Computed values

formula, symmetry, system, functional, work function φ [eV]
ordered W0.5Mo0.5Al, "P4mm, #99", "(110) surface plane, 6.8 Å film", HSE03+SOC, 4.59